Relaxed structures from a DFT study of interstitial H near the interface of HfO2 on Ge(001)

They can include metastable forms and reference structures, such as a clean host or a free molecule. Learned potentials proposed many of the starting structures, and made any amorphous part.

A periodic cell (Ge88H5Hf37O86, net moment 1 μB), relaxed in r2SCAN:
216
Lattice="11.3521 0 0 0 11.3521 0 -0.0988 -0.4446 27.7928" pbc="T T T"
Ge 11.067 8.841 0.391
Ge 0.406 2.486 0.479
Ge 8.186 5.537 0.516
Ge 5.881 7.97 0.492
Ge 8.737 0.032 0.648
Ge 2.703 0.064 0.593
Ge 5.142 3.25 0.655
Ge 3.334 5.025 0.672
Ge 9.847 7.057 1.643
Ge 7.088 9.819 1.704
Ge 4.23 1.392 1.934
Ge 1.307 9.917 1.928
Ge 10.102 1.43 2.037
Ge 1.495 4.108 1.962
Ge 6.961 4.118 2.033
Ge 4.232 6.915 1.951
Ge 11.306 5.634 3.14
Ge 2.775 8.43 3.244
Ge 8.504 8.435 3.22
Ge 5.677 11.235 3.203
Ge 8.515 2.766 3.347
Ge 2.804 2.682 3.454
Ge 5.662 5.612 3.462
Ge 0.012 11.273 3.476
Ge 7.093 1.272 4.688
Ge 9.926 4.254 4.695
Ge 1.371 6.988 4.658
Ge 9.88 9.814 4.747
Ge 4.23 9.854 4.67
Ge 4.233 4.144 4.8
Ge 7.111 7.071 4.752
Ge 1.418 1.315 4.889
Ge 5.687 2.705 6.137
Ge 2.792 5.592 6.125
Ge -0.023 8.392 6.12
Ge 5.649 8.462 6.127
Ge 11.314 2.805 6.158
Ge 8.513 5.639 6.159
Ge 2.856 11.225 6.212
Ge 8.48 11.251 6.151
Ge 9.896 1.351 7.55
Ge 7.091 4.161 7.538
Ge 4.225 7.015 7.524
Ge 4.285 1.318 7.602
Ge 1.415 4.185 7.577
Ge 9.935 7.018 7.603
Ge 1.392 9.785 7.572
Ge 7.063 9.86 7.575
Ge 11.311 -0.104 8.942
Ge 5.634 5.576 8.931
Ge 5.674 -0.102 9.031
Ge 2.841 2.757 8.987
Ge 8.498 2.771 8.986
Ge -0.02 5.562 8.998
Ge 2.8 8.366 8.992
Ge 8.493 8.461 8.987
Ge 1.398 1.299 10.337
Ge 7.063 7.002 10.324
Ge 7.086 1.361 10.413
Ge 9.95 4.148 10.424
Ge 4.237 4.198 10.433
Ge 1.399 6.934 10.434
Ge 4.204 9.815 10.385
Ge 9.867 9.921 10.44
H 1.159 9.459 10.74
Ge 8.559 5.692 11.738
Ge 2.81 -0.07 11.783
Ge 0.031 2.67 11.813
Ge 5.686 2.776 11.818
Ge 5.624 8.373 11.754
Ge 0.155 8.649 11.787
Ge 8.541 0.044 11.883
Ge 2.75 5.534 11.899
Ge 7.303 4.103 13.102
Ge 7.034 9.907 13.065
Ge 4.178 1.385 13.174
Ge 4.198 6.971 13.238
Ge 1.316 4.122 13.317
Ge 9.966 7.032 13.31
Ge 10.048 1.334 13.416
Ge 1.504 9.973 13.41
Ge 5.921 5.638 14.29
Ge 5.516 -0.167 14.443
Ge 10.806 5.103 14.534
Ge 8.212 8.377 14.534
Ge 9.12 3.29 14.59
Ge 3.202 8.731 14.649
Ge 2.629 2.549 14.696
O 6.8 7.213 14.684
Ge 0.262 0.104 14.954
O 4.387 10.015 15.241
H 6.337 0.479 15.575
O 1.475 1.369 15.558
O 5.876 5.188 16.003
H 11.276 5.341 15.956
O 3.552 2.861 16.125
O 2.603 8.457 16.249
O 7.996 8.817 16.245
O 8.686 3.011 16.287
O 3.011 5.641 16.365
O 10.862 10.83 16.385
O 8.475 5.934 16.666
Hf 6.584 7.11 16.843
O 0.016 7.917 17.012
O 4.975 8.079 17.168
O 4.321 0.548 17.349
Hf 1.824 6.903 17.434
O 8.084 0.488 17.494
O 5.771 3.025 17.509
Hf 7.482 4.173 17.457
O 2.074 10.646 17.534
Hf 3.976 4.4 17.555
Hf 4.022 9.814 17.561
Hf 2.418 1.307 17.739
O 0.25 5.639 17.91
Hf 6.212 1.106 17.974
O 2.19 3.33 18.112
Hf 0.242 9.709 18.059
Hf 9.822 6.709 18.179
Hf 8.164 9.814 18.159
O 6.098 10.282 18.199
O 5.818 5.622 18.351
Hf 9.73 1.537 18.517
O 7.589 7.705 18.519
O 0.49 1.199 18.593
O 9.847 8.611 18.818
O 2.791 5.672 18.901
O 1.85 8.32 18.908
O 9.843 10.89 18.886
O 8.023 2.697 18.962
O 10.448 3.47 18.961
O 8.305 5.245 18.959
Hf 0.89 4.274 19.292
O 3.941 9.88 19.576
O 2.877 1.121 19.77
O 5.748 0.97 19.87
O 4.243 3.756 19.873
Hf 6.764 6.436 19.922
O 0.6 10.218 20.067
O 7.73 10.167 20.136
O 10.228 6.127 20.166
Hf 9.058 4.024 20.457
O 5.946 8.158 20.508
O 10.068 1.389 20.618
Hf 5.729 10.238 20.579
Hf 0.984 0.861 20.681
O 1.248 2.883 20.826
Hf 2.409 9.101 20.759
Hf 4.425 2.085 20.907
Hf 3.395 5.43 20.855
O 1.24 5.449 21.015
Hf 9.55 10.401 20.982
O 7.845 5.443 21.325
O 3.339 7.355 21.337
O 5.362 5.778 21.471
O 10.447 3.942 21.914
Hf 10.972 6.741 21.931
O 9.529 8.574 21.903
O 8.054 3.018 22.04
O 4.17 9.551 22.044
O 2.012 10.844 22.003
O 0.889 8.319 22.135
O 5.424 0.327 22.227
O 10.898 -0.136 22.37
O 8.357 0.15 22.356
Hf 5.158 7.76 22.402
O 3.208 1.755 22.485
O 5.337 3.153 22.513
O 3.04 4.403 22.549
Hf 1.012 3.899 22.626
Hf 9.662 1.85 22.739
O 6.745 9.219 22.721
Hf 6.777 4.501 22.755
Hf 3.644 -0.117 23.303
O 0.349 2.053 23.381
O 9.531 6.437 23.355
O 6.763 6.696 23.376
O 0.64 5.731 23.523
Hf 0.6 9.874 23.455
Hf 8.376 8.2 23.645
Hf 6.8 -0.188 23.741
Hf 3.855 3.212 23.99
O 4.594 7.486 24.328
O 2.435 9.872 24.31
O 9.542 3.403 24.418
O 10.327 9.058 24.438
O 9.277 0.977 24.609
O 5.004 10.429 24.624
O 6.707 1.625 24.744
O 1.861 3.694 24.669
O 7.372 4.541 24.719
O 4.86 4.728 24.832
O 3.106 1.399 24.927
O 7.968 9.884 24.891
O 0.288 -0.14 25.134
Hf 9.367 5.383 25.063
Hf 1.129 1.724 25.233
Hf 6.073 6.303 25.294
Hf 1.445 5.733 25.442
O 8.124 6.998 25.468
Hf 8.246 2.441 25.628
Hf 3.678 8.874 25.559
Hf 9.712 10.632 25.584
O 2.181 7.529 25.693
O 10.994 5.742 26.161
O 11.18 2.471 26.645
O 5.236 7.817 26.648
O 8.626 4.12 26.942
O 2.571 4.95 26.925
H 0.281 8.058 26.86
O 8.495 0.6 26.98
H 5.516 2.412 27.036
O 3.389 9.952 27.238
O 1.566 0.888 27.58
O 6.696 6.059 27.608
O 9.846 9.783 27.577

A periodic cell (Ge88H5Hf37O86, charge -1), relaxed in r2SCAN:
216
Lattice="11.3521 0 0 0 11.3521 0 -0.0988 -0.4446 27.7928" pbc="T T T"
Ge 11.107 8.677 0.432
Ge 0.314 2.377 0.476
Ge 8.122 5.467 0.528
Ge 5.84 7.9 0.496
Ge 2.615 -0.007 0.629
Ge 5.075 3.159 0.598
Ge 3.266 4.916 0.606
Ge 8.807 11.193 0.692
Ge 9.824 6.948 1.657
Ge 7.07 9.726 1.709
Ge 4.187 1.321 1.917
Ge 1.443 4.02 1.93
Ge 4.173 6.814 1.906
Ge 6.89 4.011 2.002
Ge 1.29 9.802 1.967
Ge 10.072 1.33 2.079
Ge 11.284 5.543 3.146
Ge 8.493 8.351 3.217
Ge 5.66 11.176 3.186
Ge 8.469 2.692 3.336
Ge 2.779 8.341 3.255
Ge 2.769 2.613 3.436
Ge 5.625 5.536 3.426
Ge 0.008 11.178 3.492
Ge 7.064 1.209 4.693
Ge 9.902 4.165 4.69
Ge 1.354 6.913 4.656
Ge 7.101 6.988 4.721
Ge 4.243 9.779 4.662
Ge 4.201 4.083 4.781
Ge 9.854 9.744 4.751
Ge 1.412 1.222 4.874
Ge 5.67 2.666 6.127
Ge 11.31 2.705 6.127
Ge 2.78 5.534 6.12
Ge 8.513 5.587 6.146
Ge 11.325 8.341 6.111
Ge 5.693 8.411 6.107
Ge 2.876 11.172 6.195
Ge 8.474 11.201 6.151
Ge 1.398 4.093 7.531
Ge 7.086 4.128 7.526
Ge 4.247 6.974 7.479
Ge 1.395 9.75 7.546
Ge 4.286 1.273 7.596
Ge 9.886 1.292 7.564
Ge 9.936 6.981 7.599
Ge 7.089 9.813 7.594
Ge -0.012 -0.142 8.95
Ge 0.009 5.498 8.921
Ge 5.647 5.562 8.923
Ge 2.857 8.35 8.914
Ge 5.703 -0.114 9.021
Ge 2.862 2.74 8.967
Ge 8.503 2.76 8.976
Ge 8.551 8.449 9.037
Ge 1.531 6.812 10.241
Ge 1.404 1.31 10.312
Ge 7.064 7.004 10.331
Ge 4.221 9.796 10.348
Ge 7.098 1.366 10.417
Ge 4.267 4.175 10.422
Ge 9.958 4.158 10.402
Ge 9.922 9.931 10.531
H 0.713 7.852 11.296
Ge 2.823 -0.077 11.712
Ge 8.566 5.706 11.739
Ge 0.032 2.688 11.783
Ge 5.715 2.777 11.809
Ge 2.803 5.543 11.823
Ge 5.643 8.404 11.757
Ge 8.595 0.106 11.889
Ge 11.137 8.825 12.328
Ge 7.058 9.974 13.05
Ge 4.162 1.387 13.126
Ge 7.286 4.152 13.135
Ge 1.339 4.158 13.235
Ge 4.168 7.027 13.226
Ge 10.096 1.388 13.45
Ge 9.844 7.056 13.424
Ge 1.523 10.111 13.432
Ge 5.887 5.714 14.3
Ge 5.522 -0.11 14.428
Ge 10.857 5.136 14.498
Ge 8.178 8.438 14.53
Ge 2.722 2.673 14.636
Ge 9.139 3.352 14.579
O 6.716 7.325 14.732
Ge 3.197 8.821 14.655
Ge 0.447 0.327 14.967
O 4.419 10.069 15.276
H 6.308 0.571 15.563
O 1.667 1.551 15.689
O 3.894 3.303 15.719
H -0.016 5.366 15.918
O 5.887 5.295 16.035
O 8.733 3.094 16.295
O 3.04 5.83 16.283
O 2.595 8.563 16.264
O 8.034 8.901 16.259
O 11.036 10.941 16.34
O 8.487 6.024 16.664
Hf 6.615 7.193 16.86
O -0.024 7.999 17.042
O 5.001 8.154 17.248
O 4.338 0.683 17.442
Hf 7.521 4.247 17.438
Hf 4.071 4.539 17.366
Hf 1.857 6.98 17.424
O 8.076 0.603 17.527
O 5.808 3.118 17.519
Hf 4.087 9.894 17.605
O 2.13 10.69 17.595
O 2.353 3.357 17.918
O 0.293 5.703 17.886
Hf 2.406 1.307 17.953
Hf 0.3 9.802 17.985
Hf 6.229 1.234 18.077
Hf 8.14 9.929 18.125
Hf 9.859 6.789 18.177
O 6.152 10.388 18.209
O 5.842 5.714 18.362
O 7.671 7.8 18.529
Hf 9.73 1.617 18.573
O 0.492 1.318 18.678
O 9.911 10.924 18.715
O 2.857 5.685 18.82
O 10.479 3.561 18.911
O 8.318 5.318 18.942
O 1.92 8.393 18.89
O 8.03 2.781 18.975
O 9.968 8.652 19.041
Hf 1.001 4.262 19.148
O 4.038 9.95 19.627
O 2.843 1.115 19.932
Hf 6.8 6.524 19.925
O 5.799 1.001 19.986
O 4.24 3.729 19.985
O 0.607 10.312 20.031
O 10.24 6.16 20.088
O 7.879 10.238 20.169
Hf 9.131 4.151 20.43
O 5.989 8.234 20.537
O 10.038 1.522 20.651
O 1.211 2.942 20.745
Hf 2.444 9.155 20.732
Hf 9.815 9.957 20.721
Hf 5.837 10.3 20.724
Hf 3.409 5.441 20.809
Hf 0.881 0.935 20.878
O 1.302 5.435 20.886
Hf 4.422 2.081 21.029
O 7.879 5.544 21.313
O 3.341 7.396 21.279
O 5.372 5.814 21.442
O 10.48 4.376 21.921
Hf 10.889 6.628 21.93
O 9.403 8.349 21.854
O 8.09 3.132 21.984
O 0.782 8.309 21.961
O 4.14 9.594 22.065
O 1.917 10.853 22.076
O 10.718 10.979 22.265
O 5.321 0.372 22.362
Hf 5.107 7.796 22.395
O 3.119 1.789 22.534
Hf 0.99 3.947 22.524
O 8.081 0.336 22.557
O 3.029 4.464 22.567
Hf 9.428 1.714 22.696
O 5.311 3.162 22.663
Hf 6.768 4.551 22.698
O 6.68 9.292 22.74
O 0.287 1.943 23.043
Hf 3.544 -0.12 23.382
O 9.505 6.4 23.44
O 6.708 6.757 23.35
Hf 0.573 9.743 23.398
O 0.761 5.829 23.463
Hf 8.32 8.155 23.661
Hf 6.692 -0.197 23.912
Hf 3.724 3.26 24.035
O 2.426 9.663 24.216
O 4.534 7.474 24.31
O 9.491 3.356 24.419
O 10.311 8.929 24.396
O 1.64 3.63 24.569
O 7.25 4.651 24.63
O 9.623 0.91 24.673
O 4.882 10.461 24.737
O 2.847 1.359 24.921
O 7.998 9.874 24.9
O 6.965 1.524 25
Hf 0.854 1.665 25.031
O 4.684 4.737 24.973
O 0.379 -0.321 25.082
Hf 9.23 5.339 25.095
Hf 5.991 6.286 25.277
Hf 1.373 5.679 25.416
O 8.044 7.018 25.482
Hf 3.598 8.802 25.604
Hf 9.79 10.476 25.599
Hf 8.574 2.238 25.828
O 2.154 7.432 25.817
O 10.922 5.67 26.108
O 10.972 2.28 26.629
O 5.198 7.789 26.655
O 8.566 4.072 26.924
O 2.432 4.727 26.863
H 0.356 7.897 26.92
O 8.636 0.413 27.02
H 5.454 2.308 26.989
O 3.281 9.91 27.236
O 1.424 0.756 27.625
O 6.659 6.004 27.597
O 9.899 9.608 27.589

A periodic cell (Ge88H5Hf37O86, net moment 1 μB), relaxed in r2SCAN:
216
Lattice="11.3521 0 0 0 11.3521 0 -0.0988 -0.4446 27.7928" pbc="T T T"
Ge 11.076 8.855 0.393
Ge 0.417 2.492 0.477
Ge 8.198 5.545 0.516
Ge 5.891 7.977 0.486
Ge 8.745 0.044 0.647
Ge 2.714 0.069 0.592
Ge 5.161 3.263 0.661
Ge 3.354 5.039 0.659
Ge 9.854 7.07 1.644
Ge 7.101 9.828 1.7
Ge 4.24 1.403 1.931
Ge 1.508 4.124 1.947
Ge 1.319 9.927 1.932
Ge 10.111 1.442 2.036
Ge 6.976 4.133 2.044
Ge 4.244 6.926 1.951
Ge 11.319 5.645 3.132
Ge 2.792 8.442 3.247
Ge 8.508 8.444 3.225
Ge 5.691 11.246 3.195
Ge 2.816 2.703 3.447
Ge 8.532 2.781 3.355
Ge 5.673 5.627 3.467
Ge 0.022 11.287 3.475
Ge 7.104 1.282 4.685
Ge 9.945 4.272 4.703
Ge 1.385 6.994 4.651
Ge 9.892 9.824 4.743
Ge 4.258 9.864 4.671
Ge 4.245 4.158 4.803
Ge 7.118 7.083 4.768
Ge 1.428 1.335 4.882
Ge 5.704 2.72 6.136
Ge 2.798 5.601 6.128
Ge -0.012 8.394 6.109
Ge 8.481 11.251 6.145
Ge -0.02 2.82 6.167
Ge 8.528 5.659 6.173
Ge 5.662 8.472 6.156
Ge 2.882 11.249 6.192
Ge 9.887 1.363 7.531
Ge 7.104 4.176 7.546
Ge 4.217 7.024 7.545
Ge 1.417 9.798 7.529
Ge 4.301 1.334 7.598
Ge 1.426 4.205 7.595
Ge 9.958 7.039 7.622
Ge 7.102 9.86 7.607
Ge 0.003 -0.072 8.871
Ge 5.652 5.597 8.945
Ge 5.687 -0.093 9.02
Ge 2.876 2.783 8.987
Ge 8.509 2.783 8.995
Ge 0.002 5.591 9.017
Ge 2.789 8.397 9
Ge 8.574 8.504 9.047
Ge 1.412 1.323 10.303
Ge 7.095 7.023 10.335
Ge 7.084 1.366 10.408
Ge 4.257 4.217 10.448
Ge 9.964 4.161 10.43
Ge 4.227 9.817 10.374
Ge 1.376 6.998 10.474
Ge 10.131 10.054 10.654
H 11.148 10.969 11.571
Ge 2.784 -0.108 11.739
Ge 0.022 2.661 11.806
Ge 5.673 2.753 11.832
Ge 8.524 5.644 11.756
Ge 5.616 8.358 11.759
Ge 8.501 0.054 11.914
Ge 2.743 5.547 11.881
Ge 0.031 8.371 12.027
Ge 7.023 9.886 13.076
Ge 4.143 1.341 13.158
Ge 7.292 4.061 13.154
Ge 4.19 6.951 13.245
Ge 1.312 4.118 13.304
Ge 1.498 9.886 13.346
Ge 10.029 1.33 13.42
Ge 9.879 6.952 13.381
Ge 5.896 5.613 14.303
Ge 5.491 -0.192 14.444
Ge 8.178 8.344 14.545
Ge 9.133 3.263 14.642
Ge 10.815 5.065 14.571
Ge 3.196 8.715 14.644
Ge 2.611 2.523 14.674
O 6.752 7.202 14.703
Ge 0.261 0.052 14.895
O 4.392 9.977 15.259
O 1.468 1.321 15.517
H 6.31 0.483 15.56
O 5.825 5.178 16.018
H 11.283 5.33 15.99
O 3.522 2.834 16.113
O 2.571 8.445 16.237
O 7.972 8.793 16.253
O 10.868 10.773 16.327
O 8.72 2.982 16.351
O 2.973 5.622 16.354
O 8.439 5.906 16.674
Hf 6.549 7.093 16.859
O -0.016 7.9 17.02
O 4.927 8.037 17.21
O 4.293 0.521 17.331
Hf 1.804 6.891 17.433
O 8.047 0.481 17.48
O 5.755 3.005 17.497
Hf 7.468 4.158 17.477
Hf 3.956 4.389 17.541
O 2.05 10.634 17.537
Hf 3.988 9.787 17.571
Hf 2.393 1.297 17.709
O 0.228 5.636 17.93
Hf 6.173 1.08 17.954
Hf 0.217 9.7 18.038
O 2.17 3.321 18.097
Hf 9.795 6.706 18.198
Hf 8.14 9.806 18.15
O 6.076 10.257 18.192
O 5.809 5.598 18.365
Hf 9.699 1.545 18.492
O 7.578 7.686 18.524
O 0.466 1.2 18.565
O 9.827 8.61 18.839
O 9.829 10.89 18.831
O 2.779 5.666 18.889
O 1.844 8.322 18.897
O 8.002 2.691 18.986
O 10.426 3.466 18.971
O 8.291 5.233 18.975
Hf 0.874 4.254 19.289
O 3.929 9.88 19.584
O 2.854 1.114 19.743
O 5.727 0.953 19.855
O 4.22 3.749 19.854
Hf 6.751 6.419 19.936
O 0.551 10.208 20.062
O 7.728 10.171 20.126
O 10.199 6.137 20.18
Hf 9.032 4.003 20.474
O 5.938 8.147 20.509
O 10.053 1.363 20.598
Hf 5.727 10.226 20.582
Hf 0.968 0.852 20.655
O 1.235 2.869 20.824
Hf 3.381 5.426 20.844
Hf 2.396 9.093 20.755
Hf 4.404 2.075 20.88
Hf 9.565 10.391 20.946
O 1.221 5.441 21.007
O 7.817 5.414 21.343
O 3.325 7.35 21.33
O 5.341 5.771 21.478
O 10.437 3.91 21.91
Hf 10.965 6.748 21.929
O 9.53 8.576 21.898
O 4.159 9.539 22.045
O 2.004 10.839 21.983
O 8.043 3 22.068
O 0.886 8.32 22.138
O 5.421 0.315 22.217
O 10.892 -0.133 22.361
O 8.358 0.133 22.351
Hf 5.147 7.752 22.403
O 3.203 1.744 22.471
O 5.328 3.13 22.474
O 3.026 4.387 22.528
Hf 0.999 3.89 22.625
Hf 9.663 1.831 22.733
O 6.736 9.217 22.712
Hf 6.747 4.483 22.78
Hf 3.641 -0.127 23.291
O 9.528 6.441 23.348
O 0.35 2.047 23.386
O 6.765 6.698 23.374
O 0.627 5.722 23.525
Hf 0.592 9.88 23.451
Hf 8.374 8.208 23.634
Hf 6.804 -0.18 23.727
Hf 3.854 3.196 23.959
O 4.593 7.484 24.331
O 2.428 9.876 24.306
O 9.566 3.408 24.425
O 10.322 9.062 24.433
O 9.266 0.982 24.605
O 4.998 10.425 24.617
O 6.702 1.638 24.727
O 1.869 3.692 24.662
O 7.4 4.534 24.737
O 4.916 4.723 24.723
O 3.109 1.395 24.915
O 7.961 9.885 24.885
O 0.28 -0.136 25.132
Hf 9.387 5.386 25.057
Hf 1.134 1.723 25.231
Hf 6.089 6.308 25.287
Hf 1.454 5.735 25.436
O 8.129 7 25.462
Hf 8.243 2.464 25.614
Hf 3.681 8.881 25.553
Hf 9.703 10.638 25.58
O 2.179 7.533 25.684
O 11.01 5.744 26.169
O 11.195 2.481 26.646
O 5.242 7.819 26.643
O 2.636 4.961 26.892
H 0.296 8.07 26.865
O 8.494 0.605 26.978
H 5.542 2.431 27.041
O 8.642 4.12 26.953
O 3.396 9.951 27.239
O 1.573 0.888 27.579
O 6.703 6.062 27.606
O 9.854 9.793 27.577

A periodic cell (Ge88H5Hf37O86, charge +1), relaxed in r2SCAN:
216
Lattice="11.3521 0 0 0 11.3521 0 -0.0988 -0.4446 27.7928" pbc="T T T"
Ge 11.061 8.824 0.415
Ge 0.384 2.465 0.467
Ge 8.175 5.528 0.516
Ge 5.873 7.954 0.494
Ge 2.681 0.074 0.599
Ge 5.145 3.237 0.643
Ge 3.329 5.007 0.619
Ge 8.74 0.007 0.668
Ge 9.839 7.041 1.659
Ge 7.084 9.803 1.713
Ge 4.231 1.387 1.932
Ge 1.491 4.104 1.929
Ge 4.218 6.889 1.936
Ge 1.306 9.909 1.937
Ge 10.105 1.413 2.047
Ge 6.961 4.099 2.033
Ge 11.314 5.618 3.145
Ge 2.779 8.415 3.244
Ge 8.504 8.423 3.236
Ge 5.68 11.229 3.207
Ge 2.808 2.69 3.442
Ge 8.521 2.753 3.355
Ge 5.663 5.596 3.455
Ge 0.023 11.263 3.492
Ge 7.108 1.255 4.704
Ge 9.947 4.229 4.705
Ge 1.383 6.97 4.668
Ge 4.239 9.839 4.666
Ge 4.245 4.133 4.808
Ge 7.114 7.049 4.758
Ge 9.894 9.798 4.758
Ge 1.442 1.311 4.887
Ge 5.702 2.692 6.149
Ge 2.81 5.578 6.143
Ge -0.006 8.378 6.134
Ge 5.659 8.451 6.127
Ge -0.007 2.783 6.176
Ge 8.537 5.621 6.161
Ge 2.885 11.221 6.213
Ge 8.5 11.228 6.17
Ge 7.116 4.151 7.546
Ge 4.237 7.02 7.541
Ge 4.326 1.289 7.625
Ge 9.932 1.322 7.568
Ge 1.455 4.153 7.599
Ge 9.96 6.992 7.618
Ge 1.419 9.785 7.572
Ge 7.076 9.827 7.585
Ge 5.662 5.585 8.934
Ge 0.005 -0.126 8.975
Ge 2.881 2.707 9.019
Ge 8.54 2.76 8.983
Ge 0.055 5.565 9.004
Ge 2.851 8.411 9.013
Ge 8.502 8.425 8.996
Ge 5.722 -0.134 9.06
Ge 1.459 1.243 10.403
Ge 7.17 1.323 10.42
Ge 10.007 4.141 10.402
Ge 4.296 4.192 10.422
Ge 1.439 6.991 10.441
Ge 7.07 6.983 10.384
Ge 9.897 9.85 10.433
Ge 4.222 9.852 10.457
Ge 8.591 5.619 11.744
Ge 0.053 2.639 11.796
Ge 5.786 2.78 11.787
Ge 5.659 8.41 11.825
Ge 11.294 8.371 11.795
Ge 2.807 -0.137 11.93
Ge 8.627 0.006 11.934
Ge 2.784 5.516 11.879
H 0.799 9.376 12.604
Ge 4.223 1.468 13.083
Ge 7.528 3.901 13.122
Ge 4.361 6.801 13.229
Ge 7.037 9.95 13.16
Ge 1.365 4.079 13.267
Ge 9.964 6.972 13.3
Ge 10.303 1.16 13.455
Ge 2.435 9.785 14.066
Ge 6.164 5.472 14.231
Ge 5.433 -0.07 14.441
Ge 10.912 5.086 14.512
Ge 8.295 8.37 14.489
O 6.975 7.099 14.636
Ge 2.761 2.633 14.683
Ge 9.376 3.127 14.654
Ge 0.664 0.022 15.078
O 4.046 10.331 15.142
Ge 3.771 7.392 15.53
H 6.226 0.543 15.623
O 1.683 1.5 15.71
O 3.839 3.387 15.8
H 0.032 5.425 15.913
O 6.068 5.156 16.006
O 8.122 8.731 16.25
O 8.923 2.927 16.409
O 3.177 5.95 16.415
O 2.617 8.438 16.402
O 5.08 8.128 16.54
O 10.977 10.966 16.455
O 8.553 5.899 16.681
Hf 6.79 7.039 16.779
O 11.271 7.942 17.076
O 4.237 0.653 17.364
Hf 7.587 4.091 17.395
Hf 4.01 9.922 17.383
O 8.041 0.484 17.457
O 5.811 3.057 17.545
Hf 4.088 4.375 17.573
Hf 1.646 6.963 17.612
O 2.046 10.599 17.572
Hf 6.17 1.091 17.947
Hf 2.3 1.238 17.918
O 2.293 3.3 17.925
O 0.157 5.636 18.01
O 6.043 10.254 17.966
Hf 0.142 9.769 18.117
Hf 8.123 9.838 18.126
O 5.636 5.797 18.302
Hf 9.763 6.746 18.265
Hf 9.691 1.585 18.444
O 7.558 7.706 18.517
O 0.43 1.363 18.664
O 8.156 5.216 18.943
O 2.7 5.599 18.855
O 9.788 8.673 18.891
O 9.792 10.948 18.891
O 7.993 2.653 18.977
O 10.367 3.52 18.98
O 1.602 8.265 19.063
Hf 0.908 4.123 19.195
O 3.914 9.762 19.439
O 5.661 0.906 19.825
O 4.216 3.745 19.826
O 2.821 1.064 19.885
Hf 6.648 6.427 19.912
O 0.641 10.365 20.046
O 7.613 10.205 20.071
O 10.034 6.18 20.211
Hf 8.973 4.043 20.477
O 5.887 8.157 20.497
Hf 5.625 10.222 20.587
O 10.045 1.393 20.676
O 1.253 2.91 20.798
Hf 3.296 5.446 20.823
Hf 2.357 9.163 20.768
Hf 0.87 0.892 20.909
Hf 4.385 2.067 20.913
O 1.125 5.423 20.922
Hf 9.425 10.439 20.998
O 7.717 5.424 21.318
O 3.257 7.367 21.311
O 5.258 5.787 21.465
O 10.367 3.954 21.919
Hf 10.909 6.766 21.917
O 9.44 8.604 21.898
O 4.101 9.573 22
O 7.976 3.03 22.053
O 0.827 8.342 22.085
O 1.941 10.846 22.09
O 5.343 0.341 22.217
O 8.27 0.178 22.346
O 10.824 -0.227 22.379
Hf 5.078 7.755 22.401
O 3.141 1.765 22.48
O 5.263 3.131 22.504
O 2.966 4.422 22.509
Hf 0.929 3.935 22.583
Hf 9.566 1.875 22.747
O 6.659 9.238 22.693
Hf 6.674 4.507 22.784
O 0.336 1.991 23.218
Hf 3.579 -0.1 23.347
O 9.481 6.441 23.337
O 6.703 6.72 23.352
O 0.623 5.779 23.482
Hf 0.552 9.821 23.487
Hf 8.31 8.199 23.624
Hf 6.724 -0.19 23.746
Hf 3.761 3.232 23.956
O 4.544 7.497 24.322
O 2.412 9.826 24.312
O 9.529 3.393 24.418
O 10.283 9.009 24.454
O 9.333 0.965 24.615
O 1.744 3.681 24.605
O 4.958 10.451 24.628
O 7.346 4.577 24.71
O 4.855 4.743 24.693
O 6.76 1.612 24.752
O 3.014 1.401 24.911
O 7.932 9.898 24.854
O 0.265 -0.177 25.124
Hf 9.311 5.385 25.055
Hf 1.03 1.709 25.176
Hf 6.047 6.314 25.289
Hf 1.403 5.725 25.425
O 8.075 7.02 25.443
Hf 3.628 8.851 25.594
Hf 9.681 10.594 25.591
Hf 8.296 2.387 25.681
O 2.139 7.512 25.724
O 10.959 5.722 26.136
O 11.113 2.419 26.625
O 5.21 7.803 26.648
O 2.599 4.886 26.834
O 8.613 4.12 26.925
H 0.263 8.034 26.881
O 8.495 0.572 26.982
H 5.531 2.401 27.025
O 3.361 9.96 27.236
O 1.54 0.878 27.558
O 6.688 6.049 27.587
O 9.833 9.758 27.576
